Simulation summary

Q: What does r2SCAN+SOC give for the point defect Lu_{Y} in monoclinic LaYGe₃ (lanthanum yttrium germanide) (space group No. 15) (1 out of 6)?
A: The electronic density of states near the Fermi level (within about 0.4 eV) is 0.488 states/eV per atom.

Q: What does DFT-HSE06 give for the (11-20) surface of RbMgRhCl6 (space group P312) (12.5 Å film)?
A: The E_vac − E_CBM is 5.16 eV.

Q: What does DFT-r2SCAN give for the point defect Mn_{Co} (q = 0) in cubic intermetallic TiMnCoSn (space group No. 216) (32-atom host supercell, chemical potentials taken from the elemental phases) (remark: doubtful: the cells may be in different spin or electronic states, so their differences needn't come from the stated change)?
A: The defect formation enthalpy ΔHf is 0.36 eV.

Q: What does rev-vdW-DF2 give for the point defect Cl_{Se} in triclinic Hf₂TaS₄Se₂ (space group No. 2) (1 out of 8)?
A: The electronic density of states near the Fermi level (within about 0.4 eV) is 0.300 states/eV per atom.